Calculated properties

## Zr2AgAuZn2 in P-6m2, at 5 GPa
r²SCAN results
ΔV/V_0: -3.740 %

## BaCa3Se4 in P4/mmm, at 4 GPa
r²SCAN results
ΔV/V_0: -7.056 %

## Ga2AlP2Sb in I-4m2, tetragonal, P = 3 GPa
r²SCAN results
ΔV/V_0: -3.614 %

## Sn3Si7 (tin silicide) in I-4m2, tetragonal, P = 0.5 GPa
r²SCAN results
ΔV/V_0: -0.664 %

## BaPt2Zn2 in I4/mmm, at 2 GPa
r²SCAN results
ΔV/V_0: -2.095 %

## CdHgS2 (cadmium mercury sulfide) in P-4m2, tetragonal, P = 8 GPa
HSE06 results
ΔV/V_0: -10.02 %

## GeSiC in P3m1, trigonal, P = 1.5 GPa
r²SCAN results
ΔV/V_0: -1.164 %

## NiCuIn4 intermetallic in P4/mmm, tetragonal, P = 6 GPa
r²SCAN results
ΔV/V_0: -6.007 %

## 6H-SiC in P63mc, at 7.5 GPa
r²SCAN results
ΔV/V_0: -3.059 %

## Ge5SSe3Te in R3m, rhombohedral, P = 3 GPa
r²SCAN results
ΔV/V_0: -7.721 %

## Ba2TlSbO6 in I4/m, at 8 GPa
HSE06 results
ΔV/V_0: -5.067 %

## MgGa2SiN4 in I-42m, at 9 GPa
r²SCAN results
ΔV/V_0: -4.168 %

## Ga2Al2N3As in P3m1, at 20 GPa
r²SCAN results
ΔV/V_0: -10.67 %

## Ga2AlAs3 in I-4m2, at 0.5 GPa
r²SCAN results
ΔV/V_0: -0.663 %

## Cd4SnS5 in I4/mmm, at 0.5 GPa
r²SCAN results
ΔV/V_0: -0.660 %

## K2HgSnSe4 (potassium mercury tin selenide) in I-42m, tetragonal, P = 1 GPa
r²SCAN results
ΔV/V_0: -3.967 %

## Ga3NAs2 in P3m1, trigonal, P = 3 GPa
PBEsol results
ΔV/V_0: -3.300 %

## CuAl2-type iron digermanide, P = 6 GPa
r²SCAN results
ΔV/V_0: -5.150 %

## delafossite PtCoO2, P = 10 GPa
r²SCAN results
ΔV/V_0: -3.526 %

## HfZrTi2As2 in I4mm, at 10 GPa
r²SCAN results
ΔV/V_0: -5.818 %

## CaBi2ZrO6 in R3, at 1.5 GPa
r²SCAN results
ΔV/V_0: -2.107 %

## Li3MoO3F3 in R3, at 1.5 GPa
r²SCAN results
ΔV/V_0: -2.118 %

## Hf2TiSe3Te3 in P3m1, trigonal, P = 2 GPa
r2SCAN+D3(BJ) results
ΔV/V_0: -5.579 %

## InAlN2 (indium aluminum nitride) in R-3m, rhombohedral, P = 2.5 GPa
r²SCAN results
ΔV/V_0: -1.079 %